Calculated properties

## Mg5ZnO6 [C2/m]
HSE06 results
calculated direct gap Eg^dir: 5.89 eV

## Mg3MnS4 [P-43m, cubic]
HSE06 results
calculated direct gap Eg^dir: 3.99 eV
density: 2.35 g/cm3
E_compound − E_competing phases: 22 meV per atom